r²SCAN run on TiVN [P3m1] finished: atomic volume = 11.3 Å^3/atom
PBEsol run on tetragonal Ti-Pt-Pd compound Ti₂Pt₂Pd [P4/mbm] finished: atomic volume = 15.6 Å^3/atom